Simulation summary

We ran r2SCAN+U on Cu$_{3}$Co$_{4}$O$_{12}$ (space group Im$\bar{3}$) and found that its magnetic moment is 0.2 μB per atom.
We ran r2SCAN on V$_{6}$Ga$_{2}$N (space group I4/mmm) and found that its electrons per atom (filled shells, V 3d) is 3.9, its band centre from the Fermi level (filled shells, V 3d) is -1.86 eV, its electrons per atom (filled shells, Ga 4s) is 1.2, its band centre from the Fermi level (filled shells, Ga 4s) is -7.45 eV, its electrons per atom (filled shells, Ga 4p) is 2.6 and its band centre from the Fermi level (filled shells, Ga 4p) is -3.05 eV.
When Ti$_{3}$NiIr$_{2}$ZnAl$_{2}$ (space group Amm2) is calculated with r2SCAN, the bulk modulus is 181 GPa.
When Sr$_{3}$LaAl$_{3}$TaO$_{12}$ (space group Cmmm) is calculated with r2SCAN, the electrons per atom (filled shells, Ta 5d) is 2.4, the band centre from the Fermi level (filled shells, Ta 5d) is -4.20 eV, the electrons per atom (filled shells, O 2p) is 5.1 and the band centre from the Fermi level (filled shells, O 2p) is -2.28 eV.